Calculated properties

Task: estimate the rVV10 result for BrIPdTe (P2$_{1}$/m, monoclinic) (remark: doubtful: the cell and its end members may not have kept one structure).
Answer: mixing enthalpy with respect to P21/m PdTeI$_{2}$ and P21/m PdTeBr$_{2}$ 6.549 meV atom⁻¹